Computed values

## TiMoAl₄ (I4̄m2, No. 119), point defect Mn_Mo, 1 in 4
PBEsol results
substitution energy: 0.0 eV

## TiTa₄NbC₆ (Pmm2, No. 25), point defect Sn_Nb, 1 in 4
r2SCAN results
substitution energy: 5.6 eV